Np2Ni3Si5 (Ibam)
functional: r²SCAN
shear modulus μ: 84 GPa
Young's modulus: 210 GPa

GaAlBi2 (I-42d)
functional: r2SCAN+rVV10
shear modulus μ: 25 GPa
Young's modulus: 64 GPa

ThTaN3 (Pnma)
functional: r2SCAN+rVV10
shear modulus μ: 142 GPa
Young's modulus: 361 GPa

LaZr4N4 (I4/m)
functional: r²SCAN
shear modulus μ: 109 GPa
Young's modulus: 271 GPa

Sr3PbNiO6 (R-3c)
functional: r²SCAN
shear modulus μ: 60 GPa
Young's modulus: 153 GPa

layered double perovskite La2CuSnO6
functional: r²SCAN
shear modulus μ: 64 GPa
Young's modulus: 167 GPa

Pd5InSe2 (I4/mmm)
functional: r²SCAN
shear modulus μ: 21 GPa
Young's modulus: 54 GPa

Dy2Cu3Ga (Cm)
functional: r²SCAN
shear modulus μ: 27 GPa
Young's modulus: 73 GPa